Computed values

We ran r²SCAN+rVV10 on Gd2Hg in Pnma and found that its largest atomic moment is 7.34 μB, its magnetisation is 0.00 T, its size of the spin polarisation at Fermi level is 0.00 % and its lead of parallel spins over the best other order is -38 meV per magnetic atom. When LuVO3 perovskite (double counting: following, kelvin: 600) is calculated with r²SCAN+DMFT at 600 K, the magnetic ions' share of the states at the poorer edge of the gap by DMFT, taken as 0 if there is no gap or a wide band sets it is 84 %. We ran DFT-PBEsol on the (001) facet of tetragonal tantalum in P42/mnm, tetragonal and found that its work function is 4.07 eV. In the lab, Ta (Im-3m) shows a work function of 4.15 eV (single crystal, (001) face). We ran HSEsol on tetragonal Ag2BeSiTe4 in I-4, tetragonal and found that its computed band gap is 1.71 eV. When tetragonal LiBeAs in P4/nmm, tetragonal is calculated with DFT-HSE06, the computed least direct gap is 1.92 eV and the computed band gap with spin-orbit coupling is 1.48 eV. We ran DFT-r2SCAN on the (10-2) facet of monoclinic Ti3VMo in P21/m, monoclinic and found that its surface energy is 2.21 J/m². When trigonal CsK2Sc(PO4)2 in P-3m1, trigonal is calculated with r²SCAN+rVV10, the electrons' distance to the next band at their edge is 0.31 eV, the holes' least distance to the next band, among the states near their edge is 0.00 eV, the hole mass in the lightest direction is 2.73 mₑ, the hole mass in the heaviest direction is 4.79 mₑ, the distance from the holes' edge to the other spin's is 0.00 eV and the holes' distance to the next band at their edge is 0.00 eV. We ran DFT-HSE06 on monoclinic MgCo16Ge7O32 in Cm, monoclinic (remark: the magnetic order is undecided) and found that its net moment is 0.89 μB per atom.